Simulation summary

We ran r2SCAN meta-GGA on monoclinic BeNa₂SiO₄ (P2₁/c, #14) and found that its magnetization M is 0.00 μ_B/atom.
When Sr3SbBO3 (P63/mmc) is calculated with r2SCAN meta-GGA, the density is 4.35 g/cm^3, the energy relative to competing phases is -56 meV atom⁻¹ and the energy of cohesion is 5.42 eV atom⁻¹.
When monoclinic Hf₅ScN₃ (C2/m, #12) is calculated with r2SCAN meta-GGA, the density is 11.76 g/cm^3, the energy relative to competing phases is 75 meV atom⁻¹, the energy of cohesion is 6.93 eV atom⁻¹ and the DOS at the Fermi level is 0.37 per eV per atom.
When monoclinic V₃Ca₂O₈ (C2/m, #12) is calculated with HSE06 (on a learned potential's structures, which DFT didn't relax again where its forces were small, with any size correction from that potential's own relaxations, and in HSE06's lattice), the 3D migration barrier of interstitial H (HSE06) is 0.876 eV.
When a dilute solid solution of molybdenum in tetragonal CoFe₃ (P4/mmm, #123) is calculated with r2SCAN meta-GGA, the solution energy of Mo relative to its pure element is 0.93 eV, the Mo solution enthalpy at saturation is 0.93 eV and the change in supercell volume due to one Mo atom is 5.1 Å3.
We ran r2SCAN+rVV10 on Bi4As3S (Pm) and found that its formation enthalpy is -0.06 eV atom⁻¹.
When tetragonal SnBaK₂Te₄ (I4̄2m, #121) is calculated with HSE06 hybrid DFT, the calculated smallest direct gap is 1.57 eV and the calculated Eg^SOC is 1.48 eV.
When orthorhombic TcNb₂Zr (Immm, #71) is calculated with r2SCAN meta-GGA, the density is 8.69 g/cm^3, the energy relative to competing phases is 4 meV atom⁻¹, the energy of cohesion is 6.44 eV atom⁻¹ and the DOS at the Fermi level is 0.63 per eV per atom.
When Ba2ZnP2 (Ibam) is calculated with the study of doping limits (r2SCAN+rVV10, against HSE06's band edges), the n-type doping limit below the conduction band minimum is 0.069 eV and the p-type pinning energy relative to the VBM is -0.17 eV.
When trigonal InAg₃La₁₂Ge₄S₂₈ (P3, #143) is calculated with r2SCANh, the calculated bandgap is 1.20 eV.
We ran the study of a defect in HSE06 (with r2SCAN+rVV10's lattice and size correction) on interstitial Zn in V2O5 (Pnma) and found that its distance of the deepest charge transition level from the closer band edge, calculated with HSE06 is 1.23 eV.
When orthorhombic MoMg₂O₄ (Pbca, #61) is calculated with r2SCAN+U, Reuss's bound at 300 K, the B_Reuss at room temperature at the r2SCAN+U level is 161.3 GPa.